Calculated properties

[r2SCAN] lead at the Σ3 (111)[1-10] symmetric tilt grain boundary in fcc copper, Cu substitutional site, 2.1 Å off the boundary plane, 1 solute/0.66 nm² (remark: this method missed its lab check): segregation energy relative to a substitutional site in bulk Cu (negative = favorable segregation) = 0.05 eV